Pd₂GeO₆ (Pnnm) was studied in HSE06, where its computed direct gap E_g^dir equals 1.98 eV and its computed electronic band gap E_g with SOC included equals 1.79 eV.
Within HSE06, K2AgVS4 (Fddd) is found to have a computed direct gap E_g^dir of 2.40 eV and a computed electronic band gap E_g with SOC included of 2.31 eV.
Ca2AlVO5 (Cm) was studied in HSE06, where its computed direct gap E_g^dir equals 2.78 eV.
K₂SbO₂(PO₄) (Pnma) was studied in HSE06, where its computed direct gap E_g^dir equals 4.62 eV, its computed electronic band gap E_g with SOC included equals 4.62 eV and its computed minimum direct band gap with spin-orbit coupling equals 4.62 eV.
CsGdHgTe3 (Cmcm) was studied in r2SCAN+rVV10, where its computed direct gap E_g^dir equals 1.36 eV and its computed electronic band gap E_g with SOC included equals 1.15 eV.
Within r2SCAN+rVV10, CsAg2PSe4 (I222) is found to have a computed direct gap E_g^dir of 1.00 eV.
HoBiCd2O6 (R3) was studied in HSE06 (remark: 4f levels left out), where its computed direct gap E_g^dir equals 2.53 eV, its computed electronic band gap E_g with SOC included equals 2.53 eV and its computed minimum direct band gap with spin-orbit coupling equals 2.53 eV.
Tl2Sm2NpS6 (C2/m) was studied in HSE06 (remark: 4f levels left out), where its computed direct gap E_g^dir equals 2.29 eV.
Within r2SCAN, CsHgCdF6 (C2/m) is found to have a computed direct gap E_g^dir of 0.78 eV and a computed electronic band gap E_g with SOC included of 0.72 eV.
Within HSE06, CoScO₃ (Pnma) is found to have a computed direct gap E_g^dir of 3.40 eV and a computed electronic band gap E_g with SOC included of 3.36 eV.
Within HSE06, NbOF₃ (P4₂/mnm) is found to have a computed direct gap E_g^dir of 5.06 eV and a computed electronic band gap E_g with SOC included of 4.89 eV.
Within HSE06, Ag₂BiAlS₄ (Pmn2₁) is found to have a computed direct gap E_g^dir of 2.27 eV, a computed electronic band gap E_g with SOC included of 1.66 eV and a computed minimum direct band gap with spin-orbit coupling of 1.81 eV.